Calculations on Al on Hf's site next to interstitial H in HfZrO4 [Pc] (polar orthorhombic phase, Hf and Zr in alternate (001) planes, charge -2, C1 symmetry, local vibrational mode: the 3rd highest of 3) with r2SCAN yield a harmonic frequency ω of 1090 1/cm, a harmonic frequency calculated in the 96-atom host supercell with one k-point of 1098 1/cm, a harmonic LVM frequency ω after D-for-H substitution at the defect of 809 1/cm and a harmonic frequency ω with an O atom 2.28 Å away from the defect's H labeled as ¹⁸O instead of ¹⁶O of 1088 1/cm.
With HSE06 on r2SCAN geometries, we obtain for an O atom (bonded to 1 In, 1 Ga and 1 Zn; 2.91 Å from the defect) at interstitial H (charge -1; as H on metal; nearest metals Ga at 1.5 Å, Ga at 3.2 Å and In at 4.0 Å) in low-density amorphous structure of InGaZnO₄ at 4.75 grams per cubic centimetre (remark: such values missed their lab check; a learned potential made the glass; usually not the lowest form at this charge) an oxygen-17 quadrupolar coupling C_Q of 4.96 MHz.
With optB88-vdW//rev-vdW-DF2, we obtain for the Langmuir–Hinshelwood step MoOCl₄* + SiH₃* → MoOCl₃* + SiH₃Cl* on Mo(321) (remark: the same calculation in rev-vdW-DF2 missed its lab check; only an estimate, as no saddle converged; further bonds break past the saddle) a transition-state energy relative to the separately adsorbed reactants of 0.64 eV.
With CCSD(T)//ωB97X-D3(BJ), we obtain for Cl atom elimination from CoH₂Cl upon gas-phase electron capture to leave the CoH₂⁻ anion (remark: not checked against measurements; some of this molecule's thresholds have a large triples correction; a ground state's spin is unsure; a species has a lower, rearranged form) a thermochemical onset at 0 K of 1.24 eV.
Calculations on the gas-phase reaction Fe(acac)3 + NH3 → Fe(NH2)(acac)2 + Hacac (acac: acetylacetonato) with r2SCAN-D4//PBE0-D3(BJ) (remark: not checked against measurements; the saddle lies below the separated products; a ground state's spin is unsure; a lower saddle may have been missed; the barrier from the reactants' complex may be much higher) yield a Δ‡H (one step, 298 K, from separated reactants) of 68.5 kJ mol⁻¹.
With HSE06, we obtain for F on O's site next to interstitial F in bixbyite In2O3 [Ia-3] (charge +1, spin 1/2, about C1 symmetry, nucleus: O with 4 In at 2.09 to 2.45 Å and 1 F at 2.39 Å, with the most spin) a principal component of A(¹⁷O) with the smallest absolute value of 49.8 MHz, a principal component of A(¹⁷O) with the second-largest magnitude of 50.2 MHz, a ¹⁷O HFC principal value Aii (greatest in magnitude) of -190 MHz and a core-polarization contribution to the ¹⁷O isotropic hyperfine coupling constant of 69.8 MHz.
Calculations on perovskite (SrTiO₃)_4 containing 1 substitutional Ba at Sr positions ((110)-oriented Pm film, misfit strain um = 0%, pseudocubic lattice vectors ordered a ≤ b) with PBEsol on r2SCAN+rVV10 geometries (remark: not checked against measurements; for one orientation of the dopants) yield an average titanium Born charge along a of 6.92 e, a mean Ti BEC along b of 6.92 e, a mean Z*cc(Ti) of 6.98 e, an average oxygen Born charge along a of -3.18 e, a mean O BEC along b of -3.18 e and a mean Z*cc(O) of -3.20 e.
Calculations on an iron interstitial defect (Feᵢ) in 4H-SiC [P6₃mc] (4H polytype, charge +1, spin 3/2, about C3v symmetry, nucleus: Si with 4 C at 1.88 to 1.90 Å, 3.87 Å from the atom with the most spin, mean of 3 alike) with HSE06 yield a net unpaired spin inside the atomic Voronoi polyhedron of 0.010 electrons, a PAW-sphere s spin population of the atom of 0.002 electrons, a p-projected spin magnetization within the atom's PAW sphere of 0.003 electrons and an atomic d spin population ρd (PAW sphere) of 0.001 electrons.
With PBEsol on HSE06 geometries, we obtain for a titanium interstitial defect (Tiᵢ) in diamond cubic Si [Fd-3m] (charge +1, spin 3/2, about Td symmetry, nucleus: Si with 4 Si at 2.35 to 2.36 Å, 4.53 Å from the atom with the most spin, mean of 12 alike) (remark: the isotropic part lacks core polarization) an isotropic part of the ²⁹Si hyperfine tensor of -4.89 MHz and a ²⁹Si dipolar hyperfine coupling T (A∥ = a_iso + 2T) of -0.11 MHz.
With r2SCAN+rVV10, we obtain for Si(nPr)Cl3 adsorbed on amorphous HfO2 with 6.7 OH per nm² (coverage 0.84 per nm², intact) (remark: not checked against measurements; one small patch, and a learned potential made the glass; at best metastable, as a reacted form is lower in r2SCAN+rVV10) an electronic adsorption energy ΔE_ads, exothermic negative of -0.93 eV.
With PBE0-D3(BJ)//ωB97X-D3(BJ), we obtain for the electron-induced ion-pair dissociation of gaseous SnCl₃(NC₄H₈) into the SnCl₃⁻ anion and a rearranged NC₄H₈⁺ cation (ligand: pyrrolidino) (remark: not checked against measurements) a thermochemical onset at 0 K of 3.61 eV.
Calculations on the reaction O-H* + Ru(EtCp)2 → O-Ru(EtCp)* + EtCpH (Ru(EtCp)2 = bis(ethylcyclopentadienyl)ruthenium) at a full inhibitor layer of dichlorodimethylsilane (bound by SiMe2Cl2 + H* → SiC2H6Cl* + HCl; 2.8 per nm²), less one molecule per cell, on amorphous SiO2 with 4.1 OH per nm² (1.45 nm² cell, gas at 10 Pa) with transition-state theory on r2SCAN+rVV10 (remark: not checked against measurements; one patch of a glass that a learned potential made; the slab has a lower form; with estimated vibrations) yield a log10 of the net turnover frequency in s⁻¹ at 150 °C, neglecting competing reactions of -24.2, a log10 of the net turnover frequency in s⁻¹ at 250 °C, neglecting competing reactions of -20.2 and a log10 of the net turnover frequency in s⁻¹ at 350 °C, neglecting competing reactions of -17.5.
Calculations on Cl⁻ production by DEA to gas-phase TiClBr₃ with TiBr₃ as the neutral fragment with r2SCAN-D4//ωB97X-D3(BJ) (remark: not checked against measurements) yield a thermochemical onset at 0 K of 0.59 eV.
Calculations on one CO molecule in organosilicate glass (SiCOH) with one methyl group to three Si (modelled as Si30C10O55H30) (at one cell's bottleneck, centred 1.69 Å from the nearest atom of the undisturbed glass, closest contact O to H 2.41 Å) with r2SCAN+rVV10 (remark: not checked against measurements; the glass is a bond-switching model) yield an Ea for permeation (highest transition state on the easiest route through the glass vs. the free gas) of 0.37 eV and a ZPE correction to the activation energy of permeation of 0.04 eV.
Calculations on the Si(NH₂)₂ + F⁺ + 2e⁻ channel in the electron ionization of gas-phase SiF(NH₂)₂ with B2GP-PLYP-D3(BJ)//ωB97X-D3(BJ) (remark: not checked against measurements) yield a thermochemical onset at 0 K of 21.93 eV.
With r2SCAN, we obtain for an H atom (neighbours Ga at 1.69 Å (which has 4 O), Ga at 1.69 Å (3 O); nearest O at 2.52 and 2.60 Å) at an O vacancy holding one H (charge 0; as H on metal; the missing O was bonded to 3 Ga; nearest metals Ga at 1.7 Å, Ga at 2.0 Å, Ga at 2.2 Å, Ga at 3.0 Å and Ga at 3.4 Å) in amorphous Ga2O3 (remark: not checked against measurements; a learned potential made the glass; this form is never the stable one in HSE06) a one-third of the trace of the ¹H hyperfine tensor of 119 MHz, a ¹H hyperfine coupling tensor principal component (smallest in magnitude) of 108 MHz, a ¹H hyperfine coupling tensor principal component (intermediate in magnitude) of 109 MHz and a ¹H hyperfine coupling tensor principal component (largest in magnitude) of 140 MHz.
Calculations on L12 Rh₃Sc (r²SCAN geometry) with LAK + Boltzmann transport with a constant relaxation time (remark: the same calculation in r2SCAN missed its lab check on Hall coefficients for a constant mean free path; the mean Hall coefficient's sign depends on the scattering that is assumed) yield an ordinary low-field Hall coefficient RH at 295 K (negative for electrons) of 1.17 ×10⁻¹⁰ m³/C.
With r2SCAN, we obtain for an O atom (bonded to 1 In, 1 Ga and 2 Zn; 2.91 Å from the defect) at an O vacancy (charge 0; the missing O was bonded to 1 Ga and 2 Zn; nearest metals Ga at 1.6 Å, Zn at 1.6 Å, Zn at 2.8 Å, Zn at 3.0 Å and Zn at 3.3 Å) in amorphous In-Ga-Zn oxide (In:Ga:Zn = 2:1:1) (remark: not checked against measurements; a learned potential made the glass; with the core hole its sign may differ) an initial-state chemical shift of the O 1s binding energy from its mean in the defect-free film of 0.42 eV and an initial-state O 1s core-level binding energy shift relative to the same atom in the defect-free structure of -0.02 eV.
With PBEsol, we obtain for the Σ11 (441)/(-2-25)[1-10] asymmetric tilt grain boundary in CsCl-type IrAl (remark: not checked against measurements) an excess energy of the grain boundary per unit area of 1.443 J m-2.
Calculations on the recoil ejection of CuCl from the surface of clean Cu(110) + 1.4 Cl/nm² (kick along the outward normal to the group CuCl as a whole with ligands that it shared with its neighbours, which has 7 Cu-Cu and 1 Cl-Cu bonds to the surface and whose Cu lies 1.83 Å below the highest atom, 0.72 nm² cell at 0 K) with r2SCAN+rVV10 on r2SCAN geometries (remark: the same calculation in r2SCAN missed its lab check on differences between elements' cohesive energies) yield an energy cost of removing a neutral CuCl group with both fragment and surface held rigid of 4.71 eV.
With LDA + Kubo-Greenwood on PBEsol geometries, we obtain for Ir₈₀Si₂₀ with an amorphous structure (quenched from the melt, no thermal motion) (remark: the same calculation in r2SCAN missed its lab check on glasses; a learned potential made the glass) a ρ_res of 125 μΩ cm.
With harmonic transition-state theory on rev-vdW-DF2, we obtain for the dissociation of adsorbed CHC into adsorbed C2 and adsorbed H on the Si-terminated (021) surface of C49-TiSi₂ (indexed with a < c < b) (remark: this method missed its lab check on barriers) a log10 k_fwd (s⁻¹) at 200 °C of 1.1, a log10 k_fwd (s⁻¹) at 300 °C of 3.2, a log10 k_fwd (s⁻¹) at 400 °C of 4.7 and a log10 of the reverse rate constant in s⁻¹ at 300 °C, per site at unit coverages of 5.8.
With rev-vdW-DF2, we obtain for solid Hf(C5Me5)(iPr-famd)Cl2 (molecular crystal, space group P212121, 4 formula units per primitive cell, hypothetical packing copied from the Zr analogue, an ordered model of a disordered crystal) a crystal density of 1.714 g/cm3, a shortest lattice parameter of 9.289 Å, a median(a, b, c) of 14.162 Å and a maximum cell length of 15.078 Å.
Calculations on O adsorbed on Ru(10-10) (O at 1.4 at./nm², strongest binding site) with rev-vdW-DF2 (remark: this method missed its lab check on pure metals) yield a ΔE_O = E(O*) − E(*) − [E(H₂O, gas) − E(H₂, gas)] of -0.48 eV.